Calculated properties

When a surface O atom (bonded to 3 La; level with the surface's top heavy atom; one of 9 alike) of pristine (0001) facet of hexagonal-phase La2O3 is calculated with r2SCAN+rVV10, the bond length O-La is 2.35 Å.